First-principles data

| Compound | Symmetry | Case | Theory | Result |
|---|---|---|---|---|
| (112̄0) Hf₆AlN surface | R3̄, rhombohedral | 8.3 Å thick film | DFT-r2SCAN | mean NN distance 2.277 angstrom; slab thickness between the outermost nuclei 7.294 angstrom; separation of the closest pair of atoms 2.066 angstrom |
| MgHf2C | R-3m | (11-20) surface, 4.9 Å film | DFT-HSE06 | WF 3.28 eV |